First-principles data

Task: estimate the rVV10 result for Zr3Ti2S10 (C2/m, No. 12).
Answer: average layer spacing d_avg 5.802 Å

Q: What does r²SCAN+D3(BJ) give for MoVS3Se (Cm)?
A: The average layer spacing d_avg is 6.109 Å.

Q: What does r²SCAN+D3(BJ) give for Hf2SnS5Se (Cm)?
A: The average layer spacing d_avg is 6.011 Å.

Q: What does HSE06+D3 give for HBiSe2O6 (Cc, No. 9)?
A: The average layer spacing d_avg is 7.215 Å.

Q: What does r²SCAN+D3(BJ) give for TaMo3S4Se4 (Pm)?
A: The average layer spacing d_avg is 6.277 Å.

Task: estimate the HSE06+D3 result for Mo3S3SeTe2 (Cm, No. 8).
Answer: average layer spacing d_avg 6.684 Å

Q: What does r²SCAN+rVV10 give for SnCl2 (C2/m, No. 12)?
A: The average layer spacing d_avg is 5.091 Å.

Q: What does HSE06+D3 give for As2S2Se (P21/c, No. 14)?
A: The average layer spacing d_avg is 4.558 Å.

Q: What does r²SCAN+D3(BJ) give for TaSnPt2Se8 (Pm, No. 6)?
A: The average layer spacing d_avg is 5.875 Å.

Task: estimate the HSE06+D3 result for ZrTeSe4 (C2/m, No. 12).
Answer: average layer spacing d_avg 6.249 Å

Task: estimate the r²SCAN+D3(BJ) result for NbW4S10 (Cm, No. 8).
Answer: average layer spacing d_avg 6.076 Å

Q: What does rev-vdW-DF2 give for BiSbSTe2 (Cm, No. 8)?
A: The average layer spacing d_avg is 9.810 Å.

Task: estimate the rVV10 result for Sb2Te5 (C2/m, No. 12).
Answer: average layer spacing d_avg 7.005 Å

Q: What does HSE06+D3 give for Sb2SeTe2 (P2/m, No. 10)?
A: The average layer spacing d_avg is 10.13 Å.

Q: What does HSE06+D3 give for InGa2Te2Se (Cm, No. 8)?
A: The average layer spacing d_avg is 7.851 Å.

Task: estimate the r²SCAN+D3(BJ) result for NbMo2Se4Te2 (Cm, No. 8).
Answer: average layer spacing d_avg 6.624 Å

Q: What does r²SCAN+D3(BJ) give for Hf2ZrV2Se10 (C2/m, No. 12)?
A: The average layer spacing d_avg is 6.117 Å.

Q: What does r²SCAN+D3(BJ) give for Hf4ZrS4Se6 (Cm)?
A: The average layer spacing d_avg is 6.108 Å.

Q: What does r²SCAN+rVV10 give for Sb2CrS6 (C2/m, No. 12)?
A: The average layer spacing d_avg is 5.857 Å.

Task: estimate the r²SCAN+D3(BJ) result for MoReS3Se (Cm, No. 8).
Answer: average layer spacing d_avg 6.266 Å

Task: estimate the HSE06+D3 result for NaH2I (P21/m, No. 11).
Answer: average layer spacing d_avg 9.492 Å

Task: estimate the r²SCAN+rVV10 result for Ge2BiSb3Te8 (Pm, No. 6).
Answer: average layer spacing d_avg 14.05 Å

Task: estimate the r²SCAN+D3(BJ) result for Ga2TeSe (C2/m, No. 12).
Answer: average layer spacing d_avg 8.346 Å

Q: What does r²SCAN+D3(BJ) give for Zr2Sn3S5Se5 (Cm, No. 8)?
A: The average layer spacing d_avg is 6.092 Å.

Q: What does r²SCAN+rVV10 give for GeBiGaTe4 (C2/m, No. 12)?
A: The average layer spacing d_avg is 13.72 Å.

Q: What does r²SCAN+rVV10 give for CoTeI (C2/m)?
A: The average layer spacing d_avg is 6.288 Å.

Task: estimate the HSE06+D3 result for KSnFBr2 (P21/m, No. 11).
Answer: average layer spacing d_avg 8.321 Å

Task: estimate the r²SCAN+rVV10 result for AuTlBr4 (C2/m).
Answer: average layer spacing d_avg 6.428 Å

Task: estimate the r²SCAN+D3(BJ) result for Sc2Bi2Sb2Te9 (Cm, No. 8).
Answer: average layer spacing d_avg 10.47 Å

Task: estimate the r²SCAN+D3(BJ) result for ZrSnSe4 (P2/m, No. 10).
Answer: average layer spacing d_avg 6.166 Å

Q: What does r²SCAN+D3(BJ) give for VSnSSe3 (Pm, No. 6)?
A: The average layer spacing d_avg is 5.923 Å.

Task: estimate the r²SCAN+D3(BJ) result for HfPt2Se3Te3 (Cm, No. 8).
Answer: average layer spacing d_avg 6.127 Å